the transition state in the aqueous cleavage of the B-O bond of B(OH)2-OSi(OH)3 (a cluster model of borosilicate glass) by water, no further explicit waters, etchant at 1 mol/L, direct path with no adduct; at this point: B-O forms, B-O breaks and H transfer by B3LYP-D4/C-PCM => length of the B–O bond to the leaving group 2.151 Å, imaginary frequency magnitude 200 cm⁻¹, boron–oxygen separation along the forming bond 1.419 Å, angle θ between the incipient bond and the bond to the leaving group (LG) 98 degrees
bixbyite In2O3 (Ia-3), oxygen-site sulfur, charge +2, C1 symmetry, atom: the defect's S, with 1 O and 3 In as neighbours by r2SCAN meta-GGA => ωE (stiffest axis, all other atoms clamped) 447 cm⁻¹, Einstein wavenumber along the intermediate principal axis (all other atoms fixed) 381 cm⁻¹, Einstein-oscillator wavenumber ν̃_E for one atom vibrating along its axis of smallest force constant in an otherwise rigid lattice 246 cm⁻¹
AlN, complex of a nitrogen vacancy defect and aluminum-site lithium, charge 0, spin 1/2, about Cs symmetry, nucleus: Al with 4 N at 1.88 to 1.91 Å, 3.0 Å from the atom with the most spin, mean of 2 alike by PBEsol on HSE06 geometries (remark: the isotropic part lacks core polarization) => ²⁷Al isotropic hyperfine coupling constant 7.75 MHz, ²⁷Al anisotropic hyperfine constant b (A∥ = a + 2b) 0.49 MHz
elementary step SiCl4* → SiCl3* + Cl* on the Si termination of Mo3Si(110) at 5.9 nm⁻² I precoverage, slab cell with a surface area of 1.35 nm² by RPBE//rev-vdW-DF2 (remark: the layer rearranges into a higher form than its reference, and a lower one may exist; DFT didn't follow the whole path) => Ea,app (from the gas-phase reactant) 4.23 eV
beta-Ga2O3 (C2/m), Ge on Ga's site next to Zn on Ga's site, charge +1, spin 1/2, on the Ga site with 4 O at a mean 1.84 Å and the Ga site with 4 O at a mean 1.84 Å, about C1 symmetry, nucleus: O with 3 Ga at 1.87 to 2.02 Å, 2.41 Å from the atom with the most spin by r2SCAN on HSE06 geometries => e²qQ/h for ¹⁷O 1.12 MHz, local spin population from Voronoi analysis 0.246 electrons
amorphous indium-zinc oxide (1:1 In:Zn), O atom (bonded to 2 In and 2 Zn; 3.97 Å from the defect) at an O vacancy holding one H (charge +1; as H on metal; the missing O was bonded to 3 In and 1 Zn; nearest metals Zn at 1.8 Å, In at 2.2 Å, In at 2.3 Å, In at 2.8 Å and In at 2.9 Å) by r2SCAN meta-GGA (remark: not checked against measurements; a learned potential made the glass; without the cell's charged background, about 0.2 eV higher per unit of positive charge; with the core hole its sign may differ) => initial-state ΔBE(O 1s) vs. the O mean in the defect-free film -0.17 eV, initial-state oxygen 1s core-electron binding energy minus that of the same atom without the defect 0.11 eV
amorphous phase of In-Ga-Zn-O with 2:1:3 cation stoichiometry, O atom (bonded to 2 In and 2 Zn at 1.98 to 2.21 Å), defect-free quenched configuration #6 by LAK on r2SCAN geometries (remark: such values missed their lab check; a learned potential made the glass) => ¹⁷O C_Q 1.16 MHz
Pt2Si (I4/mmm), free-standing 0.77 nm diameter [100] nanowire, 12 atoms per repeat, as Pt8Si4, 300 K, current along the wire by PBEsol + non-self-consistent spin-orbit coupling on rescaled r2SCAN geometries (remark: not checked against measurements; very sensitive to the Fermi level) => ballistic Landauer conductance 2.34 G₀, ballistic conductance per unit cross-sectional area 0.389 ×10¹⁵ S/m², specific ballistic conductance (G/A) divided by its bulk value 0.809, fraction of bulk conductivity at the same constant scattering time 0.181
surface reaction Co(CH3C(O)CC(CH3)O)(acac)(ads) → Co(acac)(ads) + CH3C(O)CC(CH3)O(ads) on the Co/Si termination of CoSi2(110), acac: acetylacetonate by harmonic transition-state theory on RPBE//rev-vdW-DF2 (remark: the barrier may be too low, as DFT didn't follow the whole path; the barrier may be far too high, as the path may not begin at the reactant's lowest pose) => log10 kf(200 °C) in s⁻¹ 5.1, log10 kf(300 °C) in s⁻¹ 6.3, log10 kf(400 °C) in s⁻¹ 7.2
monoclinic ZrO2, zirconium-site nickel, N↑ − N↓ equivalent to 1 μB at q = +1 and 2 μB at q = 0 by r2SCAN meta-GGA (remark: the same atoms are lower as another defect; the spin is unsure; a lower electronic state was found; from an extrapolated curve; such barriers missed their lab check, and real ones can be far lower) => classical barrier for electron capture at charge state +1 (configuration-coordinate diagram) 2.13 eV
diamond (space group Fd-3m) doped with 1.56 at.% substitutional arsenic on carbon sites (2.8×10²¹ atoms/cm³), periodically repeated neutral dopants, lattice constants fixed at the undoped r2SCAN values, no SOC by TASK on r2SCAN geometries (remark: not checked against measurements) => Fermi energy measured from the bottom of the conduction band for rigid filling of the undoped host bands with as many electrons 0.440 eV, N(EF) of the undoped host with rigid bands filled to the same electron concentration 1e+22 per eV per cm³
CN adsorbed on Ni-terminated δ-Ni2Si(100) (axes b < a < c) precovered with 8.6 SiCl per nm², 1.05 nm² cell by rev-vdW-DF2 (remark: the layer has a lower arrangement that the search missed) => net atoms-in-molecules (AIM) charge of the adsorbate -0.61 e, Δφ on adsorption 0.31 eV, highest-frequency harmonic mode of the adsorbate 1936 cm⁻¹
gas-phase formation of Sc(C2H5)3 and Zn(C2H5)Cl from Sc(C2H5)2Cl and Zn(C2H5)2 via ligand exchange by CCSD(T)//ωB97X-D3(BJ) (remark: not checked against measurements) => ΔH_rxn at 298 K 81.0 kJ mol⁻¹
HfSiO4 (I41/amd), Ta on Si's site by HSE06 hybrid DFT (remark: this method missed its lab check on levels) => zero-phonon line for hole capture in charge state 0 5.26 eV, relaxation energy for hole capture in charge state 0 1.25 eV, ⟨ħω⟩ (h⁺ capture, initial q = 0) 70 meV, lower-bound Huang-Rhys factor for capture of a hole by the defect with charge 0 17.8, ΔEb (classical, nonradiative hole capture, q = 0) 3.22 eV, photoluminescence peak energy for radiative recombination of a valence-band hole with the defect in charge state 0 4.01 eV
ordered In0.25Al0.75As (P-43m), indium-site palladium, alloy with an ordered atomic arrangement by r2SCAN with HSE06 band edges (remark: less sure for a partly filled d or f shell; a charge may not be stable; an unsure finite-size correction) => triple acceptor level (2−/3−) above Ev 2.12 eV, triple acceptor level (2−/3−) below Ec 0.03 eV
cubic diamond (C), sodium in an interstitial position, defects of charge -1 at 1×10²⁰ cm⁻³, 300 K, single-mode relaxation time approximation, no scattering by free electrons or holes by r2SCAN + T-matrix and Boltzmann transport (remark: this method missed its lab check on dopants that give free carriers) => vibrational frequency below which modes carry 50% of the phonon heat flux 3.7 THz, cutoff phonon mean free path for 50% accumulation of κ_lat 2700 nm